| Formula | Space group | Theory | net magnetic moment μ [μB per atom] |
|---|---|---|---|
| Nb₃C₃Sb | No. 99 | r²SCAN | 0.00 |
| YW₄B (yttrium tungsten boride) | No. 119 | r²SCAN | 0.00 |
| P₄O₉ | No. 11 | r2SCAN+rVV10 | 0.00 |
| Zr4C3 | I41/acd | r²SCAN | 0.00 |